{"formula": "Bi2FeO6Ru", "sg": "R3, No. 146", "xc": "r²SCAN", "theoretical energy gap [eV]": 0.0}
{"formula": "NbO6Pb2Ru", "sg": "P4/mcc, No. 124", "xc": "LDA", "theoretical energy gap [eV]": 0.0}
{"formula": "CdCl6HgK2", "sg": "P4/mmm, No. 123", "case": "under an applied pressure of 4.5 GPa", "xc": "HSE06", "theoretical energy gap [eV]": 1.1}
{"formula": "Hf3Zr2Se10", "sg": "P-3m1", "case": "+0.5% biaxial strain in the (0001) plane", "xc": "PBE+D3(BJ)", "theoretical energy gap [eV]": 0.2}